Relaxed structures from a DFT study of an In vacancy near the interface of pseudomorphic In0.5Ga0.5As on InP(001)

They can include metastable forms and reference structures, such as a clean host or a free molecule. Learned potentials proposed many of the starting structures, and made any amorphous part.

A periodic cell (As56Ga24In71P40, charge +1), relaxed in r2SCAN:
191
Lattice="11.8138 0 0 0 11.8138 0 0 0 35.5036" pbc="T T T"
As 4.385 1.573 0.769
As 10.292 1.571 0.767
As 1.544 4.339 0.769
As 7.451 4.34 0.767
As 4.385 7.479 0.768
As 10.292 7.479 0.769
As 1.543 10.246 0.767
As 7.451 10.246 0.77
Ga 2.963 2.949 2.245
Ga 8.869 2.948 2.244
In 0.008 5.903 2.209
In 5.915 5.903 2.21
Ga 2.962 8.855 2.244
Ga 8.87 8.855 2.246
In 0.007 11.808 2.211
In 5.915 11.811 2.21
As 1.618 1.445 3.697
As 7.524 1.445 3.698
As 4.321 4.434 3.699
As 10.227 4.434 3.696
As 1.617 7.352 3.698
As 7.526 7.352 3.698
As 4.32 10.342 3.697
As 10.228 10.338 3.701
In 0.013 2.935 5.147
In 5.922 8.842 5.147
In 5.92 2.933 5.152
Ga 2.967 5.887 5.177
Ga 8.875 5.885 5.177
In 0.014 8.837 5.155
Ga 2.968 11.794 5.177
Ga 8.874 11.792 5.178
As 4.339 1.448 6.64
As 10.246 1.45 6.634
As 1.608 4.398 6.637
As 7.518 4.399 6.638
As 10.248 7.348 6.643
As 4.34 7.359 6.633
As 1.612 10.306 6.638
As 7.516 10.304 6.641
Ga 2.969 2.916 8.096
Ga 8.881 2.915 8.095
In 0.018 5.861 8.121
In 5.925 5.875 8.105
Ga 2.978 8.826 8.095
Ga 8.881 8.82 8.097
In 0.019 11.781 8.106
In 5.924 11.776 8.115
As 1.619 1.435 9.581
As 7.533 1.436 9.578
As 4.335 4.384 9.569
As 10.249 4.358 9.591
As 1.623 7.349 9.573
As 7.527 7.34 9.581
As 4.337 10.284 9.587
As 10.247 10.285 9.572
In 5.924 2.903 11.035
Ga 8.888 5.848 11.028
Ga 2.975 5.858 11.024
In 0.036 8.822 11.048
Ga 2.97 11.76 11.04
Ga 8.886 11.753 11.028
In 0.016 2.87 11.078
In 5.939 8.812 11.059
As 4.346 1.407 12.505
As 1.613 4.39 12.502
As 7.533 4.365 12.512
As 4.33 7.328 12.517
As 10.249 7.326 12.497
As 1.621 10.294 12.543
As 7.535 10.3 12.529
As 10.276 1.323 12.553
Ga 8.876 2.817 13.92
Ga 2.972 2.891 13.927
In 5.917 5.837 13.964
In 0.058 5.902 13.975
Ga 2.976 8.809 13.992
Ga 8.94 8.834 13.954
In 5.927 11.759 14.005
In 0.01 11.646 14.12
As 1.618 1.452 15.433
As 4.347 4.325 15.414
As 10.277 4.301 15.357
As 7.509 7.416 15.419
As 7.558 1.384 15.484
As 1.598 7.385 15.483
As 4.355 10.264 15.482
As 10.298 10.061 15.635
Ga 8.605 5.584 16.52
Ga 2.968 5.831 16.802
In 0.043 2.901 16.949
In 5.921 2.867 16.916
Ga 8.936 11.681 16.921
Ga 2.943 11.759 16.876
In 5.928 8.807 17.02
In 11.736 8.413 17.32
As 7.434 4.534 18.34
As 1.52 4.561 18.322
As 4.295 7.283 18.346
As 1.476 10.374 18.308
As 4.359 1.35 18.358
As 10.261 1.374 18.352
As 7.51 10.346 18.53
In 11.76 6.342 19.522
In 2.946 2.996 19.884
In 8.925 3.025 19.899
In 5.925 6.022 19.912
As 8.945 8.816 19.933
In 2.949 8.944 19.919
In 11.795 11.779 19.916
In 5.918 0.052 20.013
P 10.411 4.684 21.155
P 1.423 7.465 21.328
P 7.418 7.627 21.343
P 1.415 1.54 21.356
P 7.38 1.614 21.383
P 4.452 4.491 21.358
P 10.166 10.303 21.352
P 4.407 10.402 21.421
In 11.782 3.133 22.749
In 2.916 5.975 22.797
In 8.902 6.002 22.763
In 11.767 8.884 22.847
In 2.904 0.09 22.86
In 8.796 0.094 22.866
In 5.888 3.042 22.892
In 5.879 8.983 22.92
P 10.337 1.594 24.243
P 4.41 1.541 24.328
P 1.464 4.505 24.297
P 7.402 4.552 24.273
P 4.404 7.435 24.298
P 10.312 7.432 24.337
P 1.419 10.403 24.294
P 7.377 10.425 24.371
In 5.877 0.076 25.838
In 11.783 0.098 25.772
In 2.928 3.022 25.801
In 8.851 3.034 25.769
In 5.899 5.978 25.791
In 11.805 5.959 25.808
In 2.918 8.922 25.781
In 8.853 8.919 25.83
P 1.46 1.532 27.268
P 7.384 1.555 27.264
P 4.427 4.491 27.261
P 10.329 4.478 27.273
P 1.468 7.437 27.272
P 7.368 7.436 27.283
P 4.401 10.384 27.271
P 10.336 10.416 27.266
In 2.932 0.048 28.762
In 8.847 0.06 28.759
In 5.896 3.011 28.758
In 11.8 2.999 28.764
In 2.948 5.957 28.759
In 8.85 5.951 28.764
In 5.885 8.91 28.762
In 11.805 8.92 28.753
P 4.421 1.524 30.226
P 10.328 1.523 30.24
P 1.482 4.461 30.23
P 7.386 4.461 30.239
P 4.42 7.429 30.24
P 10.331 7.435 30.226
P 1.477 10.368 30.24
P 7.382 10.373 30.227
In 5.899 0.034 31.698
In 11.806 0.031 31.706
In 2.949 2.985 31.738
In 8.854 2.985 31.746
In 5.902 5.94 31.705
In 11.809 5.942 31.695
In 2.947 8.892 31.745
In 8.853 8.895 31.734
P 1.474 1.476 33.199
P 7.378 1.474 33.2
P 4.438 4.474 33.2
P 10.348 4.478 33.198
P 1.472 7.381 33.201
P 7.382 7.385 33.198
P 4.44 10.383 33.2
P 10.343 10.38 33.2
In 2.953 0.015 34.713
In 8.859 0.013 34.713
In 0.001 2.97 34.659
In 5.907 2.969 34.661
In 2.953 5.92 34.712
In 8.862 5.923 34.711
In -0.001 8.875 34.66
In 5.908 8.877 34.66

A periodic cell (As56Ga24In71P40, charge +1), relaxed in r2SCAN:
191
Lattice="11.8138 0 0 0 11.8138 0 0 0 35.5036" pbc="T T T"
As 4.388 1.587 0.762
As 10.295 1.587 0.764
As 1.546 4.355 0.762
As 7.452 4.354 0.761
As 4.388 7.493 0.763
As 10.295 7.496 0.759
As 1.545 10.262 0.762
As 7.454 10.261 0.761
In 0.003 0.005 2.209
In 5.91 0.004 2.207
Ga 2.958 2.96 2.241
Ga 8.864 2.96 2.242
In 0.002 5.913 2.206
In 5.909 5.911 2.208
Ga 2.957 8.867 2.242
Ga 8.865 8.867 2.24
As 1.606 1.46 3.693
As 7.513 1.458 3.694
As 4.308 4.447 3.695
As 10.216 4.448 3.696
As 1.604 7.367 3.694
As 7.513 7.367 3.691
As 4.309 10.354 3.696
As 10.215 10.354 3.695
In 5.9 2.941 5.149
In 5.902 8.848 5.149
In 11.809 2.941 5.15
Ga 2.948 5.897 5.176
Ga 8.854 5.898 5.176
In 11.806 8.849 5.151
Ga 2.948 11.806 5.176
Ga 8.856 11.803 5.178
As 4.313 1.463 6.638
As 10.223 1.459 6.638
As 1.584 4.412 6.637
As 7.489 4.413 6.634
As 4.314 7.368 6.636
As 10.216 7.37 6.638
As 1.582 10.321 6.635
As 7.492 10.316 6.637
Ga 2.941 2.929 8.101
Ga 8.846 2.927 8.092
In 5.891 5.877 8.114
In 11.796 5.879 8.11
Ga 2.94 8.836 8.092
Ga 8.845 8.832 8.105
In 5.893 11.784 8.109
In 11.8 11.784 8.119
As 1.585 1.452 9.584
As 7.49 1.45 9.573
As 4.298 4.392 9.587
As 10.202 4.389 9.576
As 1.581 7.36 9.572
As 7.484 7.351 9.589
As 4.296 10.299 9.576
As 10.205 10.295 9.589
Ga 2.923 5.87 11.034
Ga 8.837 5.852 11.042
Ga 2.938 11.772 11.039
Ga 8.838 11.778 11.037
In 5.887 2.903 11.054
In 11.788 2.912 11.053
In 5.874 8.816 11.055
In 11.795 8.81 11.059
As 4.304 1.411 12.53
As 10.205 1.418 12.527
As 1.561 4.402 12.521
As 7.484 4.368 12.536
As 4.27 7.332 12.526
As 10.209 7.303 12.522
As 1.568 10.309 12.522
As 7.468 10.308 12.512
Ga 2.919 2.899 13.948
Ga 8.839 8.81 13.927
Ga 8.842 2.875 14
In 5.86 5.836 13.976
In 11.77 5.825 14.037
Ga 2.903 8.814 13.98
In 5.884 11.752 14.032
In 11.794 11.769 14.016
As 4.269 4.339 15.44
As 7.473 7.351 15.392
As 10.191 10.243 15.44
As 7.516 1.38 15.519
As 1.573 1.46 15.47
As 10.198 4.307 15.524
As 1.516 7.373 15.483
As 4.26 10.263 15.484
Ga 2.882 5.834 16.844
Ga 8.775 5.852 16.847
In 5.875 2.873 16.912
In 5.86 8.743 16.902
Ga 2.893 11.766 16.919
In 11.766 2.799 17.047
In 11.757 8.856 17.009
Ga 8.901 11.683 16.973
As 7.429 4.438 18.329
As 4.305 7.209 18.314
As 4.378 1.303 18.371
As 1.462 4.507 18.363
As 10.06 7.326 18.435
As 7.484 10.156 18.456
As 1.442 10.445 18.452
As 10.319 1.14 18.555
In 2.944 8.836 19.848
In 2.94 2.93 19.889
In 8.912 2.918 19.869
In 5.896 5.869 19.867
P 8.837 8.777 19.879
In 11.775 5.958 19.971
In 5.934 11.717 19.972
In 11.691 11.47 20.401
P 7.463 7.499 21.123
P 1.46 1.484 21.388
P 7.377 1.506 21.359
P 4.423 4.439 21.371
P 10.341 4.411 21.383
P 1.423 7.489 21.383
P 4.388 10.315 21.39
In 11.769 9.264 22.584
In 2.95 5.986 22.821
In 8.935 6.04 22.764
In 5.975 8.916 22.772
In 2.985 0.084 22.877
In 0.071 3.011 22.86
In 5.925 3.028 22.876
In 8.782 0.235 23.017
P 10.411 7.61 24.14
P 4.476 1.542 24.34
P 1.511 4.513 24.323
P 7.443 4.552 24.253
P 4.505 7.43 24.256
P 1.504 10.404 24.309
P 7.43 10.363 24.3
P 10.417 1.559 24.369
In 0.02 6.071 25.699
In 3.005 8.911 25.749
In 0.062 0.031 25.838
In 5.943 0.061 25.812
In 2.982 3.025 25.813
In 8.888 3.079 25.798
In 5.944 5.963 25.785
In 8.93 8.897 25.785
P 10.393 4.561 27.22
P 1.518 7.455 27.237
P 1.513 1.543 27.283
P 7.432 1.552 27.251
P 4.473 4.495 27.267
P 7.424 7.441 27.25
P 4.465 10.383 27.254
P 10.366 10.387 27.279
In 0.022 3.042 28.73
In 2.975 5.965 28.743
In 5.943 8.91 28.747
In 2.989 0.05 28.757
In 8.892 0.062 28.758
In 5.938 3.005 28.754
In 8.891 5.968 28.754
In 0.04 8.909 28.752
P 4.46 1.531 30.227
P 10.366 1.555 30.212
P 1.511 4.479 30.222
P 7.423 4.472 30.222
P 4.454 7.441 30.217
P 10.367 7.441 30.227
P 1.516 10.377 30.227
P 7.418 10.382 30.222
In 5.93 0.037 31.699
In 0.022 0.05 31.684
In 2.973 2.994 31.73
In 8.882 2.995 31.736
In 0.021 5.947 31.699
In 5.926 5.946 31.689
In 2.978 8.898 31.736
In 8.884 8.904 31.732
P 1.493 1.49 33.189
P 7.401 1.489 33.192
P 4.458 4.488 33.189
P 10.365 4.488 33.195
P 1.494 7.396 33.193
P 7.4 7.396 33.186
P 4.459 10.394 33.195
P 10.367 10.403 33.185
In 2.965 0.024 34.707
In 8.874 0.024 34.707
In 0.012 2.976 34.656
In 5.918 2.977 34.654
In 2.966 5.93 34.707
In 8.871 5.932 34.706
In 0.012 8.888 34.651
In 5.92 8.882 34.655

A periodic cell (As56Ga24In71P40, net moment 1 μB), relaxed in r2SCAN:
191
Lattice="11.8138 0 0 0 11.8138 0 0 0 35.5036" pbc="T T T"
As 4.385 1.572 0.768
As 10.293 1.57 0.766
As 1.544 4.34 0.767
As 7.451 4.34 0.766
As 4.385 7.478 0.766
As 10.292 7.479 0.768
As 1.543 10.246 0.766
As 7.451 10.246 0.769
Ga 2.963 2.948 2.248
Ga 8.87 2.947 2.246
In 0.009 5.902 2.213
In 5.915 5.902 2.214
Ga 2.962 8.854 2.247
Ga 8.87 8.854 2.249
In 0.008 11.808 2.216
In 5.915 11.81 2.214
As 1.619 1.445 3.699
As 7.526 1.445 3.7
As 4.322 4.431 3.701
As 10.229 4.431 3.697
As 1.618 7.351 3.7
As 7.526 7.351 3.7
As 4.322 10.339 3.698
As 10.229 10.336 3.704
In 0.015 2.932 5.157
In 5.922 2.931 5.162
Ga 2.969 5.885 5.185
Ga 8.877 5.882 5.182
In 0.014 8.833 5.165
In 5.922 8.841 5.157
Ga 2.97 11.792 5.183
Ga 8.875 11.79 5.186
As 4.342 1.443 6.645
As 10.249 1.446 6.64
As 1.611 4.396 6.642
As 7.522 4.398 6.642
As 10.249 7.34 6.648
As 4.342 7.354 6.639
As 1.614 10.305 6.639
As 7.518 10.302 6.646
Ga 2.974 2.913 8.107
Ga 8.885 2.914 8.107
In 0.02 5.855 8.136
In 5.931 5.873 8.119
Ga 2.977 8.823 8.105
Ga 8.882 8.814 8.109
In 0.021 11.773 8.12
In 5.928 11.773 8.13
As 1.623 1.431 9.585
As 7.538 1.436 9.585
As 4.342 4.379 9.575
As 10.252 4.354 9.603
As 1.624 7.348 9.579
As 7.529 7.34 9.594
As 4.34 10.277 9.593
As 10.251 10.274 9.578
Ga 2.986 5.86 11.036
Ga 8.893 11.75 11.04
In 0.018 2.86 11.095
In 5.937 2.907 11.056
Ga 8.895 5.849 11.053
In 0.029 8.806 11.071
In 5.933 8.804 11.084
Ga 2.975 11.756 11.051
As 4.355 1.403 12.51
As 1.623 4.387 12.497
As 7.541 4.366 12.529
As 4.339 7.31 12.54
As 10.249 7.32 12.527
As 1.623 10.287 12.543
As 7.536 10.303 12.531
As 10.274 1.32 12.564
Ga 2.983 2.893 13.934
Ga 8.902 2.841 13.957
In 5.959 5.847 14.016
In 0.048 5.851 13.999
Ga 2.974 8.799 14.001
Ga 8.897 8.819 13.986
In 5.936 11.76 14.023
In 0.015 11.642 14.126
As 1.634 1.441 15.429
As 4.355 4.327 15.42
As 10.247 4.327 15.397
As 7.562 1.394 15.495
As 1.585 7.372 15.479
As 7.559 7.369 15.458
As 4.357 10.257 15.485
As 10.288 10.066 15.631
Ga 2.974 5.839 16.806
In 0.038 2.91 16.899
In 5.962 2.915 16.939
Ga 9.028 5.919 16.868
Ga 8.944 11.694 16.931
Ga 2.953 11.757 16.885
In 5.96 8.785 16.979
In 11.689 8.386 17.303
As 4.372 1.364 18.341
As 1.514 4.553 18.306
As 7.487 4.581 18.294
As 4.318 7.282 18.34
As 1.467 10.358 18.282
As 10.268 1.395 18.352
As 7.51 10.34 18.525
In 11.721 6.324 19.477
In 2.946 2.995 19.868
In 8.882 3.045 19.875
In 5.952 5.979 19.882
As 8.95 8.816 19.924
In 2.94 8.929 19.891
In 11.8 11.778 19.889
In 5.91 0.05 19.997
P 10.402 4.675 21.149
P 1.414 1.538 21.347
P 1.407 7.451 21.303
P 7.416 7.622 21.328
P 10.169 10.31 21.344
P 7.375 1.605 21.379
P 4.445 4.493 21.353
P 4.397 10.393 21.405
In 11.781 3.134 22.73
In 8.9 6.006 22.745
In 2.904 0.086 22.841
In 2.908 5.98 22.776
In 11.768 8.881 22.822
In 8.798 0.093 22.852
In 5.883 3.04 22.873
In 5.88 8.981 22.896
P 10.336 1.596 24.238
P 4.407 1.539 24.322
P 1.462 4.505 24.289
P 7.399 4.552 24.263
P 4.401 7.436 24.287
P 10.312 7.434 24.328
P 1.418 10.402 24.284
P 7.374 10.423 24.362
In 5.876 0.076 25.823
In 11.783 0.099 25.757
In 2.926 3.022 25.786
In 8.849 3.037 25.754
In 5.896 5.978 25.774
In 11.803 5.96 25.793
In 2.918 8.923 25.765
In 8.851 8.919 25.815
P 1.459 1.533 27.262
P 7.382 1.556 27.257
P 4.425 4.492 27.254
P 10.326 4.481 27.267
P 1.467 7.439 27.264
P 7.366 7.437 27.275
P 4.4 10.385 27.265
P 10.335 10.417 27.259
In 8.846 0.062 28.748
In 5.895 3.012 28.747
In 2.946 5.959 28.748
In 11.804 8.922 28.742
In 2.931 0.05 28.752
In 11.798 3.001 28.753
In 8.848 5.953 28.754
In 5.885 8.911 28.752
P 4.42 1.526 30.222
P 10.326 1.525 30.235
P 1.48 4.463 30.225
P 7.384 4.463 30.235
P 4.419 7.431 30.235
P 10.329 7.437 30.221
P 1.476 10.37 30.235
P 7.381 10.375 30.221
In 5.898 0.036 31.692
In 11.805 0.033 31.7
In 2.947 2.987 31.732
In 8.853 2.987 31.74
In 5.901 5.942 31.699
In 11.808 5.944 31.69
In 2.946 8.894 31.739
In 8.852 8.897 31.727
P 1.474 1.478 33.196
P 7.378 1.476 33.197
P 4.438 4.475 33.197
P 10.347 4.479 33.195
P 1.471 7.383 33.197
P 7.382 7.387 33.195
P 4.439 10.385 33.197
P 10.342 10.381 33.197
In 2.953 0.016 34.711
In 8.858 0.014 34.711
In 0 2.971 34.658
In 5.906 2.97 34.66
In 2.952 5.922 34.711
In 8.861 5.924 34.71
In 5.907 8.878 34.659
In 11.812 8.876 34.659

A periodic cell (As56Ga24In71P40, net moment 1 μB), relaxed in r2SCAN:
191
Lattice="11.8138 0 0 0 11.8138 0 0 0 35.5036" pbc="T T T"
As 4.391 1.592 0.76
As 10.298 1.591 0.762
As 1.55 4.36 0.759
As 7.456 4.359 0.759
As 4.391 7.498 0.761
As 10.299 7.5 0.757
As 1.549 10.267 0.76
As 7.458 10.267 0.757
In 0.005 0.009 2.206
In 5.913 0.009 2.204
Ga 2.96 2.964 2.239
Ga 8.867 2.964 2.24
In 0.005 5.917 2.204
In 5.912 5.915 2.205
Ga 2.96 8.871 2.24
Ga 8.868 8.871 2.237
As 1.608 1.464 3.693
As 7.515 1.462 3.695
As 4.31 4.451 3.696
As 10.218 4.452 3.696
As 1.607 7.371 3.695
As 7.515 7.371 3.691
As 4.312 10.358 3.696
As 10.218 10.357 3.696
In 5.902 2.944 5.152
In 11.81 2.944 5.153
Ga 2.95 5.9 5.179
Ga 8.856 5.902 5.178
In 5.904 8.851 5.152
In 11.808 8.852 5.154
Ga 2.95 11.809 5.178
Ga 8.858 11.806 5.181
As 4.314 1.465 6.641
As 10.224 1.461 6.642
As 1.586 4.415 6.64
As 7.49 4.417 6.637
As 4.316 7.37 6.639
As 10.218 7.371 6.642
As 1.584 10.324 6.638
As 7.493 10.319 6.641
Ga 2.941 2.93 8.108
Ga 8.847 2.929 8.1
In 5.892 5.879 8.123
In 11.797 5.88 8.118
Ga 2.941 8.837 8.1
Ga 8.847 8.834 8.113
In 5.894 11.786 8.118
In 11.801 11.785 8.128
As 1.585 1.454 9.591
As 7.49 1.453 9.579
As 4.299 4.392 9.592
As 10.203 4.389 9.582
As 1.582 7.361 9.577
As 7.485 7.353 9.595
As 4.297 10.299 9.582
As 10.207 10.294 9.595
Ga 2.923 5.869 11.045
Ga 8.838 11.779 11.047
In 5.886 2.903 11.068
In 11.787 2.913 11.069
Ga 8.837 5.853 11.054
In 5.875 8.817 11.069
In 11.797 8.809 11.073
Ga 2.936 11.771 11.052
As 4.302 1.409 12.539
As 10.202 1.416 12.537
As 1.56 4.404 12.531
As 7.484 4.369 12.544
As 4.271 7.33 12.533
As 10.21 7.301 12.532
As 1.568 10.309 12.532
As 7.469 10.311 12.521
Ga 8.843 8.814 13.942
Ga 2.915 2.896 13.965
Ga 8.838 2.873 14.018
In 5.861 5.836 13.995
Ga 2.905 8.81 13.996
In 5.882 11.752 14.05
In 11.789 11.765 14.034
In 11.77 5.824 14.059
As 4.267 4.337 15.448
As 7.476 7.354 15.4
As 7.51 1.383 15.533
As 1.57 1.453 15.479
As 10.2 4.299 15.536
As 1.514 7.377 15.497
As 10.191 10.239 15.458
As 4.262 10.258 15.493
In 5.867 2.873 16.939
Ga 2.881 5.833 16.86
Ga 8.78 5.853 16.86
In 5.868 8.747 16.922
Ga 2.874 11.742 16.941
In 11.775 8.875 17.045
Ga 8.902 11.688 16.996
In 11.756 2.774 17.072
As 7.426 4.45 18.334
As 4.302 7.217 18.32
As 4.361 1.293 18.375
As 1.46 4.492 18.363
As 10.067 7.327 18.441
As 7.48 10.168 18.478
As 1.4 10.493 18.503
As 10.316 1.124 18.585
In 2.934 8.863 19.843
In 2.915 2.905 19.912
In 8.871 2.895 19.885
In 5.891 5.877 19.883
P 8.843 8.782 19.89
In 11.765 5.928 19.979
In 5.937 11.755 20.004
In 11.565 11.419 20.56
P 7.468 7.51 21.133
P 1.42 1.465 21.404
P 7.364 1.514 21.394
P 4.427 4.419 21.368
P 10.336 4.386 21.389
P 1.476 7.423 21.357
P 4.396 10.312 21.396
In 0.056 9.176 22.596
In 9.078 0.028 22.657
In 2.983 5.961 22.828
In 8.943 6.031 22.759
In 6.01 8.955 22.806
In 2.983 0.085 22.869
In 0.054 2.99 22.909
In 5.937 3.017 22.879
P 10.418 7.6 24.143
P 7.508 10.446 24.224
P 4.473 1.544 24.343
P 10.355 1.534 24.342
P 1.518 4.517 24.33
P 7.441 4.56 24.258
P 4.514 7.442 24.254
P 1.512 10.413 24.328
In 0.023 6.07 25.703
In 8.91 8.938 25.733
In 0.032 0.071 25.804
In 5.997 0.056 25.752
In 2.986 3.024 25.811
In 8.9 3.061 25.769
In 5.952 5.977 25.781
In 3.021 8.923 25.753
P 7.434 1.557 27.246
P 10.389 4.561 27.217
P 1.526 7.462 27.237
P 7.439 7.462 27.236
P 4.496 10.405 27.236
P 1.511 1.543 27.279
P 4.48 4.502 27.265
P 10.369 10.392 27.263
In 3.003 0.052 28.733
In 8.897 0.066 28.735
In 0.024 3.048 28.716
In 5.945 3.007 28.741
In 2.982 5.971 28.734
In 8.898 5.981 28.735
In 0.041 8.922 28.734
In 5.952 8.921 28.729
P 4.463 1.536 30.222
P 10.369 1.558 30.206
P 1.514 4.484 30.219
P 7.429 4.483 30.213
P 4.462 7.45 30.211
P 10.372 7.451 30.222
P 1.525 10.385 30.217
P 7.426 10.39 30.218
In 5.935 0.043 31.687
In 0.029 0.056 31.669
In 2.977 2.998 31.718
In 8.886 3.002 31.721
In 0.025 5.955 31.687
In 5.932 5.953 31.677
In 2.983 8.905 31.721
In 8.89 8.911 31.721
P 1.497 1.495 33.186
P 7.406 1.496 33.187
P 4.463 4.494 33.184
P 10.369 4.493 33.19
P 1.5 7.402 33.188
P 7.404 7.402 33.183
P 4.463 10.399 33.191
P 10.375 10.409 33.181
In 0.015 2.981 34.649
In 5.922 2.982 34.646
In 0.017 8.893 34.644
In 5.924 8.887 34.648
In 2.968 0.029 34.699
In 8.879 0.03 34.698
In 2.97 5.935 34.699
In 8.874 5.937 34.699

A periodic cell (As56Ga24In71P40, charge -1), relaxed in r2SCAN:
191
Lattice="11.8138 0 0 0 11.8138 0 0 0 35.5036" pbc="T T T"
As 4.375 1.569 0.764
As 10.282 1.569 0.764
As 1.534 4.336 0.764
As 7.44 4.335 0.764
As 4.375 7.476 0.764
As 10.282 7.476 0.764
As 1.534 10.243 0.764
As 7.441 10.242 0.764
In 0.001 -0.001 2.203
Ga 2.954 2.952 2.239
Ga 8.861 2.952 2.239
In 0.001 5.906 2.204
In 5.908 5.906 2.204
Ga 2.954 8.859 2.239
Ga 8.861 8.859 2.239
In 5.908 11.812 2.204
As 1.603 1.458 3.689
As 7.51 1.458 3.69
As 4.305 4.447 3.689
As 10.212 4.447 3.69
As 1.602 7.365 3.69
As 7.51 7.365 3.689
As 4.306 10.353 3.69
As 10.212 10.354 3.689
In 0.001 2.952 5.144
In 5.907 2.953 5.144
In 0 8.859 5.145
In 5.908 8.859 5.145
Ga 2.954 -0.001 5.171
Ga 2.954 5.906 5.171
Ga 8.861 5.907 5.171
Ga 8.861 11.812 5.171
As 4.32 1.476 6.625
As 10.226 1.476 6.625
As 1.588 4.429 6.625
As 7.495 4.429 6.625
As 4.32 7.383 6.625
As 10.225 7.385 6.627
As 1.588 10.336 6.625
As 7.497 10.335 6.626
Ga 2.954 2.953 8.088
Ga 8.861 2.953 8.088
In 0 5.907 8.106
In 5.908 5.907 8.108
Ga 2.954 8.86 8.088
Ga 8.861 8.86 8.094
In 0 11.812 8.108
In 5.908 11.812 8.106
As 1.596 1.485 9.562
As 7.505 1.484 9.561
As 4.311 4.421 9.562
As 10.217 4.422 9.561
As 1.596 7.392 9.561
As 7.501 7.391 9.567
As 4.312 10.327 9.561
As 10.22 10.328 9.567
Ga 8.861 0.002 11.031
In -0.001 2.954 11.045
In 5.909 2.952 11.045
Ga 2.953 5.907 11.026
Ga 8.861 5.904 11.031
Ga 2.955 11.813 11.026
In 0.005 8.86 11.053
In 5.903 8.86 11.053
As 4.319 1.46 12.499
As 10.23 1.463 12.501
As 1.589 4.446 12.499
As 7.492 4.443 12.501
As 4.311 7.364 12.504
As 10.228 7.365 12.499
As 1.597 10.356 12.503
As 7.494 10.354 12.499
In 0.007 0.003 14.01
In 5.905 0 14.014
Ga 2.954 2.953 13.95
Ga 8.861 2.953 13.956
In 0.003 5.906 14.014
In 5.901 5.903 14.01
Ga 2.953 8.86 13.965
Ga 8.861 8.86 13.95
As 1.61 1.511 15.443
As 7.504 1.504 15.441
As 4.298 4.396 15.443
As 10.217 4.402 15.442
As 7.501 7.41 15.419
As 10.22 10.311 15.419
As 1.587 7.422 15.452
As 4.321 10.298 15.451
Ga 2.957 5.926 16.895
Ga 8.89 5.956 16.903
Ga 2.951 11.794 16.894
Ga 8.829 11.763 16.903
In 11.801 2.942 16.959
In 5.92 2.964 16.959
In 11.749 8.835 16.991
In 5.972 8.887 16.991
As 10.282 1.346 18.349
As 7.44 4.558 18.35
As 4.41 1.34 18.357
As 1.497 4.566 18.356
As 4.404 7.274 18.355
As 10.085 7.447 18.439
As 7.64 10.27 18.44
As 1.505 10.445 18.355
In 2.954 2.953 19.923
In 8.861 2.952 19.881
In 2.955 8.859 19.88
In 11.711 6.004 19.969
In 6.012 11.715 19.967
In 5.997 5.991 20.053
In 11.726 11.727 20.053
P 7.569 7.583 21.205
P 10.155 10.134 21.205
P 1.461 1.484 21.378
P 7.405 1.482 21.396
P 4.449 4.42 21.377
P 10.318 4.422 21.397
P 1.451 7.434 21.394
P 4.459 10.285 21.393
In 2.948 5.917 22.838
In 8.767 5.994 22.775
In 6.006 8.767 22.809
In 11.717 8.952 22.81
In 8.956 11.724 22.774
In 2.962 11.801 22.838
In 5.913 2.946 22.878
In 11.81 2.958 22.878
P 4.428 1.463 24.334
P 10.327 1.46 24.322
P 1.481 4.441 24.334
P 7.395 4.444 24.322
P 4.439 7.384 24.317
P 10.328 7.379 24.305
P 1.471 10.335 24.317
P 7.396 10.339 24.305
In 0.007 0.004 25.793
In 2.955 2.952 25.804
In 8.862 2.952 25.787
In 5.902 5.901 25.793
In 11.798 5.924 25.788
In 2.955 8.859 25.784
In 8.862 8.859 25.779
In 5.925 11.794 25.788
P 1.477 1.476 27.289
P 7.385 1.473 27.279
P 4.432 4.428 27.289
P 10.338 4.431 27.279
P 1.477 7.383 27.278
P 7.382 7.382 27.277
P 4.433 10.335 27.278
P 10.341 10.336 27.277
In 0.001 8.862 28.749
In 5.908 8.856 28.749
In 5.911 2.948 28.754
In 11.812 2.957 28.754
In 2.951 5.908 28.755
In 8.859 5.907 28.75
In 2.959 11.81 28.755
In 8.865 11.811 28.75
P 4.427 1.482 30.243
P 10.332 1.484 30.24
P 1.482 4.422 30.243
P 7.391 4.421 30.24
P 4.425 7.391 30.24
P 10.332 7.391 30.237
P 1.484 10.328 30.24
P 7.391 10.327 30.238
In 0.002 -0.001 31.693
In 2.955 2.952 31.735
In 8.861 2.952 31.734
In -0.001 5.908 31.694
In 5.908 5.905 31.693
In 2.955 8.859 31.734
In 8.861 8.859 31.732
In 5.91 11.81 31.694
P 1.471 1.452 33.201
P 7.379 1.452 33.201
P 4.438 4.452 33.201
P 10.344 4.453 33.201
P 1.471 7.359 33.201
P 7.378 7.359 33.2
P 4.438 10.359 33.201
P 10.344 10.359 33.2
In 0.001 2.953 34.653
In 5.908 2.952 34.653
In 2.954 5.906 34.706
In 8.861 5.906 34.705
In 0.001 8.86 34.653
In 5.908 8.858 34.653
In 2.955 11.812 34.705
In 8.862 11.812 34.705
